According to r2SCAN on HSE06 geometries, Na on Mg's site next to a vacancy of Mg in MgO [Fm-3m] (charge 0, spin 3/2, about Cs symmetry, nucleus: Mg with 6 O at 2.00 to 2.22 Å, 4.7 Å from the atom with the most spin) has a ²⁵Mg quadrupolar coupling constant C_Q of 3.36 MHz and a net spin within the atom's Voronoi cell of 0.005 electrons.